First-principles data

Mo3Al8 (C2/m), Au substituting for Al (site 4 of 4), 1 in 24 / r2SCAN meta-GGA / substitution energy 1.68 eV
Heusler Ru2MnSb, substitutional scandium on the manganese site, 1 in every 8 substituted / DFT (PBEsol) / substitution energy -2.19 eV
La3MnGaS7 (P63), Se substituting for S (site 1 of 3), 1 in 14 / BEEF-vdW (remark: not the ground state; doubtful: it includes the strain energy of another functional's geometry) / substitution energy 0.54 eV
Nb3Ta2CN4 (P-6m2), substitutional molybdenum on the niobium site (site 2 of 2), 1 in every 12 substituted / DFT (PBEsol) / substitution energy 1.14 eV